We ran r²SCAN on an O atom (bonded to 2 In and 1 Ga; 3.78 Å from the defect) at interstitial H (charge +1; as a hydroxyl; nearest metals In at 2.5 Å, Zn at 2.6 Å, In at 2.6 Å, Zn at 2.7 Å and Zn at 2.8 Å) in amorphous In-Ga-Zn-O (In:Ga:Zn = 2:1:3) (remark: not checked against measurements; a learned potential made the glass; without the cell's charged background, about 0.2 eV higher per unit of positive charge; with the core hole its sign may differ) and found that its initial-state O 1s binding-energy shift (relative to its element's mean in the defect-free film) is -0.11 eV and its initial-state O 1s binding-energy shift (relative to the same atom without the defect) is 0.10 eV. We ran r²SCAN on an O atom (bonded to 3 Ga; 3.94 Å from the defect) at an O vacancy (charge +2; the missing O was bonded to 3 Ga; nearest metals Ga at 2.0 Å, Ga at 2.1 Å, Ga at 2.2 Å, In at 3.2 Å and Ga at 3.7 Å) in amorphous In-Ga mixed oxide with a molar In-to-Ga ratio of 1:2 (remark: not checked against measurements; a learned potential made the glass; includes a lasting rearrangement of the glass; without the cell's charged background, about 0.2 eV higher per unit of positive charge; with the core hole its sign may differ) and found that its initial-state O 1s binding-energy shift (relative to its element's mean in the defect-free film) is 0.28 eV and its initial-state O 1s binding-energy shift (relative to the same atom without the defect) is 0.29 eV. We ran r²SCAN on an O atom (bonded to 1 In and 2 Zn; 3.49 Å from the defect) at an O vacancy (charge +2; the missing O was bonded to 2 In and 2 Zn; nearest metals Zn at 2.2 Å, Zn at 2.7 Å, In at 2.8 Å, In at 3.0 Å and Zn at 3.1 Å) in amorphous In-Zn mixed oxide with a molar In-to-Zn ratio of 1:2 (remark: not checked against measurements; a learned potential made the glass; without the cell's charged background, about 0.2 eV higher per unit of positive charge; with the core hole its sign may differ) and found that its initial-state O 1s binding-energy shift (relative to its element's mean in the defect-free film) is -0.06 eV and its initial-state O 1s binding-energy shift (relative to the same atom without the defect) is -0.05 eV. We ran r²SCAN on an O atom (bonded to 3 In and 1 Ga; 2.98 Å from the defect) at an O vacancy holding one H (charge -1; as H on metal; the missing O was bonded to 2 In and 2 Ga; nearest metals Ga at 1.8 Å, In at 2.3 Å, In at 2.6 Å, Ga at 3.4 Å and Ga at 3.5 Å) in amorphous In-Ga oxide (In:Ga = 3:1) (remark: not checked against measurements; a learned potential made the glass; the structure isn't a minimum in HSE06; it may ionize in a larger cell; metals trap two of the electrons, and in HSE06 such forms are almost never as stable as charge +1; includes a lasting rearrangement of the glass; without the cell's charged background, about 0.2 eV higher per unit of positive charge; with the core hole its sign may differ) and found that its initial-state O 1s binding-energy shift (relative to its element's mean in the defect-free film) is 0.13 eV and its initial-state O 1s binding-energy shift (relative to the same atom without the defect) is -0.09 eV.